Al$_6$Te$_2$Se$_3$S (space group P3m1, trigonal) (+2% (0001) biaxial strain, out-of-plane dimension fixed) was studied in PET-OMAD-S+D3(BJ) (machine-learned potential), where its energy relative to the unstrained cell equals 6.606 meV/atom and its mean in-plane stress, positive in tension equals 2.034 GPa.
Within PET-OMat-S (machine-learned potential), Zn$_4$HgS$_3$Se$_2$ (space group Imm2, orthorhombic) ((100) plane strained biaxially by -2.4%) is found to have an energy relative to the unstrained cell of 9.341 meV/atom and a mean in-plane stress, positive in tension of -2.762 GPa.
Within DFT-PBEsol, TiSn$_2$HfS$_8$ (space group C2/m, monoclinic) (+3.6% (001) biaxial strain, out-of-plane dimension fixed) is found to have an energy relative to the unstrained cell of 16.04 meV/atom and a mean in-plane stress, positive in tension of 3.111 GPa.
Within MACE-MPA-0 (machine-learned potential), Si$_3$GeC$_2$ (space group Cmc2$_1$, orthorhombic) (+0.5% uniaxial deformation along [100]) is found to have an energy relative to the unstrained cell of 0.153 meV/atom and a uniaxial stress, positive in tension of 0.769 GPa.
Within r2SCAN+D3(BJ), CaPS3 (space group R-3) (+1.5% uniaxial strain along [1-100]) is found to have an energy relative to the unstrained cell of 0.971 meV/atom and a uniaxial stress, positive in tension of 0.943 GPa.
Ti$_3$HfC$_2$N$_2$ (space group Pmmm, orthorhombic) ((001) plane strained biaxially by +1%) was studied in GFN1-xTB (tight binding), where its energy relative to the unstrained cell equals 2.897 meV/atom and its mean in-plane stress, positive in tension equals 3.926 GPa.
Within PET-OMat-S (machine-learned potential), InRuO$_4$ (space group P2$_1$/c, monoclinic) ((001) plane strained biaxially by -1.5%) is found to have an energy relative to the unstrained cell of 4.227 meV/atom and a mean in-plane stress, positive in tension of -3.852 GPa.
TiPt8 (space group I4/mmm) (-1% uniaxial strain along [110]) was studied in GFN1-xTB (tight binding), where its energy relative to the unstrained cell equals 0.356 meV/atom and its uniaxial stress, positive in tension equals -0.715 GPa.
Au$_2$Lu (space group P6/mmm, hexagonal) (+1.2% uniaxial deformation along [0001]) was studied in PET-OMat-S (machine-learned potential), where its energy relative to the unstrained cell equals 0.835 meV/atom and its uniaxial stress, positive in tension equals 1.051 GPa.
Within DFT-PBEsol, BiAgBa (space group P6$_3$/mmc, hexagonal) ((11-20) plane strained biaxially by +1.5%) is found to have an energy relative to the unstrained cell of 2.855 meV/atom and a mean in-plane stress, positive in tension of 1.043 GPa.
Within DFT-PBEsol, Ba3Sn5 (space group Cmcm) (+2% biaxial strain in the (001) plane) is found to have an energy relative to the unstrained cell of 5.498 meV/atom and a mean in-plane stress, positive in tension of 1.358 GPa.
Sr2AlNbO6 (space group Fm-3m) (+2.4% uniaxial strain along [111]) was studied in PET-OMAD-S (machine-learned potential), where its energy relative to the unstrained cell equals 5.599 meV/atom and its uniaxial stress, positive in tension equals 6.332 GPa.
Within DFT-HSE06, A15 Nb3Sn (space group Pm-3n) (-2% biaxial strain in the (110) plane) is found to have an energy relative to the unstrained cell of -0.638 meV/atom and a mean in-plane stress, positive in tension of -4.095 GPa.
Within DFT-r2SCAN, Hg$_2$Cs$_2$Te$_3$ (space group C2/m, monoclinic) (shear strain of +3% between the [100] and [010] directions) is found to have an energy relative to the unstrained cell of 1.203 meV/atom and a shear stress of 0.295 GPa.
Within PET-MAD-S 1.6 (machine-learned potential), Ag$_8$Au (space group I4/mmm, tetragonal) (+1.5% (001) biaxial strain, out-of-plane dimension fixed) is found to have an energy relative to the unstrained cell of 4.473 meV/atom and a mean in-plane stress, positive in tension of 2.623 GPa.
Within GFN1-xTB (tight binding), In$_2$PAs (space group Pm, monoclinic) (+2.4% (001) biaxial strain, out-of-plane dimension fixed) is found to have an energy relative to the unstrained cell of 12.63 meV/atom and a mean in-plane stress, positive in tension of 2.935 GPa.
Cs3AuGe4 (space group Pmmn) (-1.5% uniaxial strain along [010], other dimensions held) was studied in DFT-r2SCAN, where its energy relative to the unstrained cell equals 0.969 meV/atom and its uniaxial stress, positive in tension equals -0.393 GPa.
Au$_3$PdSr$_4$ (space group Pmm2, orthorhombic) (-0.75% uniaxial deformation along [001]) was studied in DFT-PBEsol, where its energy relative to the unstrained cell equals 0.293 meV/atom and its uniaxial stress, positive in tension equals -0.401 GPa.
Within PET-OMat-S (machine-learned potential), AlGa$_4$CuTe$_8$ (space group P-42m, tetragonal) (-3% uniaxial deformation along [001]) is found to have an energy relative to the unstrained cell of 2.908 meV/atom and a uniaxial stress, positive in tension of -1.002 GPa.
Ni$_3$Pd$_3$Fe$_2$ (space group Pmmm, orthorhombic) ((001) plane strained biaxially by -2%) was studied in DFT-PBEsol, where its energy relative to the unstrained cell equals 8.809 meV/atom and its mean in-plane stress, positive in tension equals -5.721 GPa.
IrRuO$_4$ (space group Pmn2$_1$, orthorhombic) ((001) plane strained biaxially by +1.2%) was studied in DFT-PBEsol, where its energy relative to the unstrained cell equals 2.934 meV/atom and its mean in-plane stress, positive in tension equals 3.857 GPa.
Mg3La3NiPd2 (space group P-62m) (+1% biaxial strain in the (10-10) plane) was studied in MACE-MPA-0 (machine-learned potential), where its energy relative to the unstrained cell equals 1.223 meV/atom and its mean in-plane stress, positive in tension equals 0.803 GPa.
Co$_7$Fe (space group Fm-3m, cubic) ((001) plane strained biaxially by +2%) was studied in WC, where its energy relative to the unstrained cell equals 6.752 meV/atom and its mean in-plane stress, positive in tension equals 4.562 GPa.
Within DFT-r2SCAN, Ga3AlP2As2 (space group Fmm2) (+1.5% biaxial strain in the (100) plane) is found to have an energy relative to the unstrained cell of 5.138 meV/atom and a mean in-plane stress, positive in tension of 2.586 GPa.
CrCu$_2$SiSe$_4$ (space group Pmn2$_1$, orthorhombic) ((100) plane strained biaxially by +2.4%) was studied in PET-OMat-S (machine-learned potential), where its energy relative to the unstrained cell equals 6.682 meV/atom and its mean in-plane stress, positive in tension equals 1.970 GPa.
Rb4O8ICl3 (space group Imm2) (-2% uniaxial strain along [010]) was studied in PET-OMAD-S (machine-learned potential), where its energy relative to the unstrained cell equals 0.658 meV/atom and its uniaxial stress, positive in tension equals -0.495 GPa.
C$_{18}$H$_{12}$N$_4$ (space group P-1, triclinic) ((001) plane strained biaxially by -1.5%) was studied in rVV10, where its energy relative to the unstrained cell equals 0.280 meV/atom and its mean in-plane stress, positive in tension equals -0.281 GPa.
Within Stillinger-Weber (force field), Zn$_4$Cd$_3$HgTe$_8$ (space group R3m, rhombohedral) (shear strain of +2.4% between the [0001] and [1-100] directions) is found to have an energy relative to the unstrained cell of 0.891 meV/atom and a shear stress of 0.388 GPa.
2H-YCuO2 (space group P63/mmc) (+1.2% biaxial strain in the (10-10) plane) was studied in PET-OMAD-S+D3(BJ) (machine-learned potential), where its energy relative to the unstrained cell equals 3.627 meV/atom and its mean in-plane stress, positive in tension equals 3.181 GPa.
LiF$_2$H (space group R-3m, rhombohedral) ((11-20) plane strained biaxially by +4.5%) was studied in PET-OMAD-S (machine-learned potential), where its energy relative to the unstrained cell equals 14.35 meV/atom and its mean in-plane stress, positive in tension equals 5.666 GPa.
BaIrO2 (space group Cmcm) (+2% biaxial strain in the (010) plane, other dimensions held) was studied in r2SCAN+SOC (remark: doubtful), where its energy relative to the unstrained cell equals 8.506 meV/atom.
TaInO$_4$ (space group Cmcm, orthorhombic) (-2.4% (001) biaxial strain, out-of-plane dimension fixed) was studied in PET-OMAD-S (machine-learned potential), where its energy relative to the unstrained cell equals 10.36 meV/atom and its mean in-plane stress, positive in tension equals -4.760 GPa.